Q: What does r²SCAN give for chalcopyrite CdSiAs2?
A: The lattice constant a is 5.922 Å, the lattice constant c is 10.95 Å, the density is 5.024 g/cm³, the mean distance to the nearest neighbour is 2.438 Å and the mean distance from Si to its 4 nearest neighbours is 2.366 Å.
When CdSiAs2 (I-42d) is measured, a = 5.884, c = 10.882 Å (chalcopyrite, 298 K) and the density is 5.12 g/cm³ (chalcopyrite, X-ray density, X-ray diffraction).